Q: What does TASK on r2SCAN geometries give for SiGe (F-43m) with In replacing 1.56% of the Si atoms (3.7×10²⁰ cm⁻³) (ordered alloy supercell, periodic charge-neutral doping, pristine r2SCAN lattice constants, SOC not included) (remark: not checked against measurements)?
A: The carrier group velocity at the Fermi surface divided by that of the pristine host band, corrected for the array's zone folding is 0.93, the spectral weight retained by the unfolded band at E$_F$ is 81 %, the In contribution to the band at the Fermi level is 5.1 % and the projected weight of the undoped band on the atom to be replaced, at the Fermi surface is 0.6 %.

Q: What does scalar-relativistic MP2 give for an isolated pair of neutral Zr and Cd atoms (lowest electronic state found, classical scattering by the repulsive part of the potential, by centre-of-mass energy) (remark: not checked against measurements)?
A: The diffusion cross-section Q⁽¹⁾ at E = 100 eV is 5.04 Å², the diffusion cross-section Q⁽¹⁾ at E = 300 eV is 3.17 Å², the diffusion cross-section Q⁽¹⁾ at E = 1000 eV is 1.82 Å² and the diffusion cross-section Q⁽¹⁾ at E = 3000 eV is 0.970 Å².

Q: What does r²SCAN give for the (111) coherent twin boundary in zinc telluride (ZnTe) (F-43m) (rotational twin, n-type, carrier concentration 10×10^20 cm^-3)?
A: The expansion normal to the fault plane is -0.019 Å.

Q: What does LAK on r2SCAN geometries give for an O atom (bonded to 2 In and 2 Zn; 3.58 Å from the defect) at an O vacancy holding two H (charge +2; as one H on metal and a hydroxyl; the missing O was bonded to 2 In and 1 Ga; nearest metals Ga at 1.7 Å, In at 2.1 Å, Zn at 3.2 Å, In at 3.3 Å and Zn at 3.4 Å) in amorphous In-Ga-Zn oxide (In:Ga:Zn = 5:1:6) (remark: such values missed their lab check; a learned potential made the glass)?
A: The C_Q(¹⁷O) is 4.81 MHz.

Q: What does HSE06 give for a pair made of a nitrogen substitutional and an indium substitutional in silicon (Si) (most stable configuration of each charge state)?
A: The P$_{min}$ (q = 0), lowest principal value of the elastic dipole tensor P$_{ij}$ (P > 0 for expansion) is -9.7 eV, the intermediate eigenvalue of the elastic dipole tensor in charge state 0 (positive for lattice expansion) is -9.7 eV and the largest principal value of the elastic dipole tensor in charge state 0 (positive for lattice expansion) is -6.4 eV.

Task: estimate the transition-state theory on r2SCAN+rVV10 result for one CO2 molecule in BPSG (Si$_{28}$B$_6$P$_4$O$_{75}$ model, Si:B:P = 14:3:2) (one cell's bottleneck, ring composition 8 Si, 1 B, 2 P, 11 O, center 1.85 Å from the nearest unperturbed host atom, shortest guest–host distance 2.52 Å (C–O)) (remark: not checked against measurements; the glass is a bond-switching model; uncertain by an order of magnitude or more; a real film may be far more permeable).
Answer: log10 of that cell's dilute-gas permeability in mol/(m s Pa) at 200 °C -19.4, log10 of that cell's dilute-gas permeability in mol/(m s Pa) at 400 °C -18.1 and log10 of that cell's dilute-gas permeability in mol/(m s Pa) at 900 °C -16.8

Q: What does a mean-field microkinetic model on r2SCAN+rVV10//rev-vdW-DF2 (worse than guessing on published processes) give for thermal atomic layer deposition of Ir on Ir(111) from IrCl(CO)$_3$ and HCHO, with IrCl(CO)$_3$ dosed first (doses: 10 Pa for 2 s then 100 Pa for 10 s, with 5 s purges) (remark: this model missed its lab check; the model has no sink for the precursor's carbon, so any that stays limits growth; no sign that the precursor is stable)?
A: The upper temperature limit of the ALD window (scanned from 50 to 400 °C) is 275 °C.

Q: What does rev-vdW-DF2 give for splitting of Rh(CH$_2$CHCH$_2$)(CO)$_2$* into co-products Rh(CH$_2$CHCH$_2$)(CO)* and CO* on the (111) face of rhodium?
A: The r(Rh···C) of the scissile bond in the transition structure is 2.76 Å, the TS imaginary mode frequency with a frozen slab (absolute value) is 134 1/cm, the net QTAIM charge on the adsorbate in the transition state is -0.16 e and the zero-point energy correction to the forward activation energy is -0.03 eV.

Task: estimate the PBE0-D3(BJ)//ωB97X-D3(BJ) result for the gas-phase insertion reaction of SiCl$_2$ with InF$_3$ giving In(SiCl$_2$F)F$_2$.
Answer: heat of reaction ΔH at 298 K -289.4 kJ mol⁻¹

Task: estimate the LAK on r2SCAN geometries result for an In atom (bonded to 5 O; 2.57 Å from the defect) at interstitial H (charge +1; as a hydroxyl; nearest metals Ga at 2.4 Å, In at 2.6 Å, In at 2.6 Å, Zn at 2.7 Å and Zn at 2.9 Å) in In-Ga-Zn oxide (amorphous, 1:3:6 metal atomic ratio) (remark: such values missed their lab check, which had only other elements; a learned potential made the glass).
Answer: ¹¹⁵In quadrupolar coupling constant C_Q 226 MHz

Task: estimate the ωB97M-V//ωB97X-D3(BJ) result for the unimolecular decomposition SnCl$_3$(NCO)⁻ → NCO + SnCl$_3$⁻ in vacuum (remark: not checked against measurements).
Answer: E$_{diss}$ at 0 K 1.90 eV

Q: What does HSE06 on r2SCAN geometries give for an O atom (neighbours Zn at 1.86 Å (which has 3 O), Ga at 1.94 Å (6 O), In at 2.14 Å (5 O); 3.13 Å from the defect) at an O vacancy (charge +1; the missing O was bonded to 1 In, 1 Ga and 1 Zn; nearest metals Ga at 1.7 Å, Zn at 2.0 Å, In at 2.1 Å, In at 3.3 Å and Zn at 3.4 Å) in In-Ga-Zn oxide (amorphous, 2:1:2 metal atomic ratio) (remark: not checked against measurements; a learned potential made the glass; the structure isn't a minimum in HSE06; this form is never the stable one in HSE06)?
A: The ¹⁷O isotropic hyperfine coupling constant is -28.6 MHz, the oxygen-17 principal hyperfine parameter A of smallest magnitude is -17.0 MHz, the intermediate-magnitude principal component of the oxygen-17 hyperfine interaction is -17.4 MHz and the ¹⁷O hyperfine principal value (largest in magnitude) is -51.4 MHz.

Task: estimate the HSE06 result for Cu on In's site in bixbyite In2O3 (Ia-3) (on the In site with 6 O neighbours at a mean 2.19 Å, net spin 2 μB at charge 0 and 1 μB at charge -1, in a metastable form at charge 0) (remark: from an extrapolated curve; such barriers missed their lab check, and real ones can be far lower).
Answer: classical activation energy for electron capture at charge 0, from the CC diagram 0.01 eV

Task: estimate the PBE0-D3(BJ) on r2SCAN+rVV10 geometries result for one Kr atom in amorphous ZrO$_2$ network (lowest-energy interstitial site of one cell, centre 2.08 Å from the nearest pristine host atom, shortest contact with the host Kr···O 2.70 Å) (remark: not checked against measurements; a learned potential made the glass).
Answer: E$_{sol}$ (vs. free gas, < 0 if bound) 1.76 eV

Q: What does r2SCAN+rVV10 give for polar orthorhombic (Pca21) ZrO$_2$ with La on 3.12% of the cation sites and Cl on 1.56% of the anion sites (zero stress, single Zr$_{31}$LaO$_{63}$Cl SQS, single domain, axis 1 ∥ long axis, axis 3 ∥ P (fluorite reference)) (remark: not checked against measurements)?
A: The elastic tensor component C$_{44}$ is 85 GPa, the elastic tensor component C$_{55}$ is 84 GPa and the elastic tensor component C$_{66}$ is 117 GPa.

Q: What does detailed balance with unit sticking on optB88-vdW//rev-vdW-DF2 give for Al(C2H5)2(acac) adsorbed on Al-terminated θ-CuAl2(001) (acac: acetylacetonate) (remark: the same calculation in rev-vdW-DF2 missed its lab check on binding energies)?
A: The log10 of the desorption rate constant in s⁻¹ at 200 °C is -2.9, the log10 of the desorption rate constant in s⁻¹ at 300 °C is 1.1 and the log10 of the desorption rate constant in s⁻¹ at 400 °C is 4.0.

Task: estimate the r2SCAN ΔSCF on r2SCAN+rVV10 geometries result for a surface Mo atom (bonded to 10 Mo, and to F and B of the adsorbate; 0.1 Å above the adsorbate-free surface's top heavy atom; one of 3 alike) beside intact adsorbed BF3 on clean Mo(110) (coverage = 0.89/nm2) (remark: its lab check passed, but had no case like this).
Answer: binding energy E$_b$ of the molybdenum 3d5/2 level with respect to the Fermi energy after calibration to one experimental line 227.88 eV, E$_B$(Mo 3d5/2) − E$_B$(substrate Mo 3d5/2) -0.02 eV, ΔBE_initial(Mo 3d5/2) vs. substrate peak 0.13 eV and Mo 3d5/2 XPS shift due to final-state effects, measured from the substrate's own peak -0.15 eV

Task: estimate the GGA-PBEsol result for Al3Sc (Pm-3m) (L12 structure, in tension along [100], other stresses relaxed) (remark: not checked against measurements; in r2SCAN an instability sets in before the peak).
Answer: engineering strain at the peak of the tensile stress–strain curve 30 %

Q: What does r2SCAN+rVV10 with PBEsol's Born charges and ε∞ give for anatase TiO2 with 1 Ba for Ti and 1 O vacancy in 16 formula units (lowest arrangement found, stress-free, space group P1, the ideal anatase cell's axes a ≤ b, single domain at 0 K and fixed strain) (remark: this method missed its lab check; the anatase cell is partly reconstructed; functionals disagree on whether it's polar; the cell is polar, so this may be a frozen ferroelectric's response)?
A: The isotropic average of the static dielectric tensor is 50.4, the a-axis static dielectric constant is 74.2, the b-axis static k value is 50.3 and the c-axis static dielectric constant is 26.6.

Q: What does PBEsol + Landauer transport give for a Σ = 13 (510)[001] symmetrical tilt grain boundary decorated with manganese in face-centred cubic Cu (taking the place of copper atoms, 3.07 solute atoms per square nanometre) (remark: the same calculation in r2SCAN missed its lab check on pure metals' clean boundaries; what a magnetic solute adds depends strongly on the functional; may not be converged)?
A: The RA_↑ is 0.253 fΩ m² and the spin-down channel area-specific resistance is 0.432 fΩ m².

Q: What does PBE0-D3(BJ)//ωB97X-D3(BJ) give for the removal of one bromine atom from an isolated GeFBr$_2$ molecule to leave GeFBr (remark: not checked against measurements)?
A: The BDE at 0 K is 1.46 eV.

Q: What does scalar-relativistic r2SCAN give for an isolated pair of neutral N and Mg atoms (lowest electronic state found, spin-unrestricted) (remark: spin-contaminated, so the true ground state's may differ)?
A: The N↑ − N↓ at 1.4 Å separation is 1, the N↑ − N↓ at 1.5 Å separation is 1, the N↑ − N↓ at 1.6 Å separation is 1 and the N↑ − N↓ at 1.8 Å separation is 1.

Task: estimate the PBE0-D3(BJ)//ωB97X-D3(BJ) result for the gas-phase dissociative electron attachment e⁻ + GaMe2(OH) → GaMe2⁻ + OH (remark: not checked against measurements).
Answer: thermodynamic energy threshold E$_{thr}$ at 0 K 3.63 eV

Task: estimate the r²SCAN result for nickel replacing aluminum in aluminum arsenide (AlAs).
Answer: unpaired electron number in the q = -1 state 2, unpaired electron number in the q = -2 state 1, on-site magnetic moment of Ni in the -1 charge state, integrated over the PAW sphere 1.24 Bohr magnetons and on-site magnetic moment of Ni in the -2 charge state, integrated over the PAW sphere 0.77 Bohr magnetons